At the VASP (PBEsol, Makov-Payne) level, defect complex of a threefold-coordinated vacancy with adjacent tin and niobium impurities in HfO₂ at Δμ(O) = −2 eV (remark: Fermi level 2 eV below the conduction edge) shows a ΔE_form of 2.76 eV.